Cs6PdSb2 in R-3m by r2SCAN+rVV10 → mean Bader basin volume (Cs) 41.7 Å³, mean Bader basin volume (Pd) 35.2 Å³, mean Bader basin volume (Sb) 56.1 Å³
As1 Cr1 Fe1 O3 Sr2 in #129 by r2SCAN → mean Bader basin volume (Sr) 16.5 Å³, mean Bader basin volume (Fe) 13.1 Å³, mean Bader basin volume (Cr) 8.5 Å³, mean Bader basin volume (As) 26.4 Å³, mean Bader basin volume (O) 13.7 Å³
B2 O5 Th1 in #15 by r2SCAN → mean Bader basin volume (Th) 17.5 Å³, mean Bader basin volume (B) 1.5 Å³, mean Bader basin volume (O) 16.2 Å³
Cs1 Hf1 P1 S5 in #2 by r2SCAN+rVV10 → mean Bader basin volume (Cs) 36.7 Å³, mean Bader basin volume (Hf) 12.4 Å³, mean Bader basin volume (P) 10.0 Å³, mean Bader basin volume (S) 31.8 Å³
KTlAsSe3 in Pmmn by r2SCAN+rVV10 → mean Bader basin volume (K) 22.0 Å³, mean Bader basin volume (Tl) 32.2 Å³, mean Bader basin volume (As) 20.0 Å³, mean Bader basin volume (Se) 36.3 Å³
ordered La2Mg0.5Zn2.5 in #123 by r2SCAN → mean Bader basin volume (La) 25.5 Å³, mean Bader basin volume (Mg) 8.5 Å³, mean Bader basin volume (Zn) 27.5 Å³
Ca1 F7 Rb1 Zr1 in #63 by r2SCAN → mean Bader basin volume (Rb) 27.0 Å³, mean Bader basin volume (Ca) 11.3 Å³, mean Bader basin volume (Zr) 9.5 Å³, mean Bader basin volume (F) 16.0 Å³
Bi2 F11 Zr1 in #72 by r2SCAN → mean Bader basin volume (Bi) 15.5 Å³, mean Bader basin volume (Zr) 9.5 Å³, mean Bader basin volume (F) 14.7 Å³
K2HgCl4·H2O in #55 by r2SCAN → mean Bader basin volume (K) 20.4 Å³, mean Bader basin volume (Hg) 22.0 Å³, mean Bader basin volume (O) 18.9 Å³, mean Bader basin volume (H) 2.3 Å³, mean Bader basin volume (Cl) 31.9 Å³
Ba1 Ir1 O6 Ru1 in #149 by r2SCAN → mean Bader basin volume (Ba) 25.7 Å³, mean Bader basin volume (Ru) 10.1 Å³, mean Bader basin volume (Ir) 11.8 Å³, mean Bader basin volume (O) 14.6 Å³
Ag1 Sr1 in #62 by r2SCAN → mean Bader basin volume (Sr) 23.5 Å³, mean Bader basin volume (Ag) 39.7 Å³
Cu4 Ga4 La3 in #71 by r2SCAN → mean Bader basin volume (La) 23.0 Å³, mean Bader basin volume (Cu) 19.0 Å³, mean Bader basin volume (Ga) 20.4 Å³
S3 Se2 Sn6 Te1 in #12 by r2SCAN+rVV10 → mean Bader basin volume (Sn) 23.9 Å³, mean Bader basin volume (Te) 36.5 Å³, mean Bader basin volume (Se) 30.7 Å³, mean Bader basin volume (S) 26.6 Å³
Mg7Ag in I4/mmm by r2SCAN → mean Bader basin volume (Mg) 16.8 Å³, mean Bader basin volume (Ag) 52.9 Å³
O5 S1 Sn2 in #114 by r2SCAN → mean Bader basin volume (Sn) 25.3 Å³, mean Bader basin volume (S) 3.5 Å³, mean Bader basin volume (O) 15.5 Å³
Br9 Cs3 Pu2 Sr1 in #164 by r2SCAN+U → mean Bader basin volume (Cs) 46.1 Å³, mean Bader basin volume (Sr) 18.8 Å³, mean Bader basin volume (Pu) 24.4 Å³, mean Bader basin volume (Br) 46.0 Å³
ordered Hf0.5Zr0.5Pt3 in #123 by r2SCAN → mean Bader basin volume (Hf) 11.4 Å³, mean Bader basin volume (Zr) 11.4 Å³, mean Bader basin volume (Pt) 17.8 Å³
As3 Cu1 La2 O1 in #62 by r2SCAN → mean Bader basin volume (La) 21.0 Å³, mean Bader basin volume (Cu) 13.4 Å³, mean Bader basin volume (As) 26.2 Å³, mean Bader basin volume (O) 15.0 Å³
Zr6SnBi2 in P-62m by r2SCAN → mean Bader basin volume (Zr) 19.4 Å³, mean Bader basin volume (Sn) 29.4 Å³, mean Bader basin volume (Bi) 33.7 Å³
Ni1 Sc1 Sn1 in #62 by r2SCAN → mean Bader basin volume (Sc) 11.7 Å³, mean Bader basin volume (Ni) 17.9 Å³, mean Bader basin volume (Sn) 24.4 Å³
Au2 La8 Ru1 in #12 by r2SCAN → mean Bader basin volume (La) 29.7 Å³, mean Bader basin volume (Ru) 31.9 Å³, mean Bader basin volume (Au) 37.1 Å³
(NH4)2Zn5(HPO3)6·4H2O in #2 by r2SCAN+rVV10 → mean Bader basin volume (N) 16.4 Å³, mean Bader basin volume (H) 4.4 Å³, mean Bader basin volume (Zn) 10.3 Å³, mean Bader basin volume (P) 3.8 Å³, mean Bader basin volume (O) 16.9 Å³
Ca2 La1 Ni3 Pt6 in #166 by r2SCAN → mean Bader basin volume (Ca) 12.5 Å³, mean Bader basin volume (La) 20.1 Å³, mean Bader basin volume (Ni) 12.6 Å³, mean Bader basin volume (Pt) 20.8 Å³
InGaSiF6 in P3m1 by r2SCAN → mean Bader basin volume (In) 27.6 Å³, mean Bader basin volume (Ga) 22.6 Å³, mean Bader basin volume (Si) 2.3 Å³, mean Bader basin volume (F) 14.3 Å³
Na6 O6 W1 in #148 by r2SCAN → mean Bader basin volume (Na) 8.7 Å³, mean Bader basin volume (W) 8.8 Å³, mean Bader basin volume (O) 17.1 Å³
O12 Ta1 Ti5 in #12 by r2SCAN+U → mean Bader basin volume (Ti) 7.0 Å³, mean Bader basin volume (Ta) 8.9 Å³, mean Bader basin volume (O) 12.4 Å³
Ho4Ni11In20 in C2/m by r2SCAN → mean Bader basin volume (Ho) 17.1 Å³, mean Bader basin volume (Ni) 15.7 Å³, mean Bader basin volume (In) 20.7 Å³
Ba1 O8 Pu1 V2 in #12 by r2SCAN+U → mean Bader basin volume (Ba) 25.9 Å³, mean Bader basin volume (Pu) 16.4 Å³, mean Bader basin volume (V) 7.7 Å³, mean Bader basin volume (O) 17.8 Å³
Co2 Ga1 Ge1 in #123 by r2SCAN → mean Bader basin volume (Co) 11.4 Å³, mean Bader basin volume (Ga) 11.2 Å³, mean Bader basin volume (Ge) 13.1 Å³
Ba2AlSnTe5 in Cmc21 by r2SCAN+rVV10 → mean Bader basin volume (Ba) 28.3 Å³, mean Bader basin volume (Al) 9.2 Å³, mean Bader basin volume (Sn) 23.9 Å³, mean Bader basin volume (Te) 45.5 Å³
Nb5N6 in P63/mcm by r2SCAN → mean Bader basin volume (Nb) 10.8 Å³, mean Bader basin volume (N) 11.4 Å³
Fe1 La1 N4 Zr2 in #63 by r2SCAN → mean Bader basin volume (La) 18.2 Å³, mean Bader basin volume (Fe) 9.5 Å³, mean Bader basin volume (Zr) 11.3 Å³, mean Bader basin volume (N) 13.2 Å³